First-principles data

HSE06-D3(BJ)//r2SCAN+rVV10 run on α-cristobalite SiO2(101) at a hydroxyl coverage of 4.9 nm⁻² (one OH per silanol Si), reaction O-H* + Si2Cl6 + NH3 → O-Si(SiCl3)Cl2* + NH3·HCl (first ligand exchange; SiCl3 = trichlorosilyl), 1.63 nm² surface cell (remark: not checked against measurements) finished: co-adsorption energy of both molecules before reaction (negative if bound) = -1.50 eV